Zn5MgSe2Te4 [P3m1] by PBEsol → directionally averaged hole effective mass (harmonic mean) 0.258 m_e, G_VRH 21.59 GPa, Young's modulus (Voigt–Reuss–Hill average) 56.76 GPa, elastic tensor component C11 83.14 GPa, elastic tensor component C12 38.93 GPa
ZrBaLi2O4 [I-42m] by r2SCAN → directionally averaged hole effective mass (harmonic mean) 1.568 m_e
IrZrP [F-43m] by PBEsol (remark: doubtful) → directionally averaged hole effective mass (harmonic mean) 0.302 m_e
SrPbZnO2ICl [Cm] by PBEsol → directionally averaged hole effective mass (harmonic mean) 0.794 m_e, G_VRH 15.85 GPa, Young's modulus (Voigt–Reuss–Hill average) 40.23 GPa, ν (Hill average) 0.269, polycrystalline P-wave velocity 2.940 km s⁻¹
LiRb2Cs3Sb2 [R-3m] by PBEsol → directionally averaged hole effective mass (harmonic mean) 1.218 m_e, G_VRH 5.83 GPa, Young's modulus (Voigt–Reuss–Hill average) 15.06 GPa, elastic tensor component C11 25.46 GPa, elastic tensor component C12 9.44 GPa
GaAlSc2N4 [C2/m] by r2SCAN → directionally averaged hole effective mass (harmonic mean) 0.614 m_e
RbBaSb [P63/mmc] by r2SCAN → directionally averaged hole effective mass (harmonic mean) 0.204 m_e
InScO3 [Pmn21] by r2SCAN+D3(BJ)-ATM (remark: doubtful) → directionally averaged hole effective mass (harmonic mean) 1.911 m_e
BaSeSO6 [R3] by HSE06+D3(BJ) → directionally averaged hole effective mass (harmonic mean) 2.207 m_e, G_VRH 3.56 GPa, Young's modulus (Voigt–Reuss–Hill average) 9.41 GPa, elastic tensor component C11 25.81 GPa, elastic tensor component C12 18.30 GPa, elastic tensor component C13 -1.39 GPa
Li2ZnSnS3Se [P1] by r2SCAN → directionally averaged hole effective mass (harmonic mean) 0.598 m_e
InTl2Rb3O6 [C2/m] by PBEsol (remark: doubtful) → directionally averaged hole effective mass (harmonic mean) 1.570 m_e
InAgGeTe2S2 [C2] by PBEsol+D3 → directionally averaged hole effective mass (harmonic mean) 0.194 m_e, mixing energy relative to AgInGeS4 and AgInGeTe4 in the I-4 structure 6.327 meV atom⁻¹
In2Sr2O5 [P4/mmm] by PBEsol (remark: doubtful: the gap is so narrow that the bands may be inverted) → directionally averaged hole effective mass (harmonic mean) 0.814 m_e
SnZrI4Cl2 [P-1] by LDA → directionally averaged hole effective mass (harmonic mean) 0.630 m_e, frequency of the highest optical mode at Γ in the computed cell 279.7 cm-1
Zn2HgCdSe4 [P-42m] by SOGGA → directionally averaged hole effective mass (harmonic mean) 0.091 m_e
Zn2Ca2Sb2O [P63/mmc] by PBEsol → directionally averaged hole effective mass (harmonic mean) 0.146 m_e, G_VRH 29.88 GPa, Young's modulus (Voigt–Reuss–Hill average) 76.76 GPa, elastic tensor component C11 108.7 GPa, elastic tensor component C12 57.98 GPa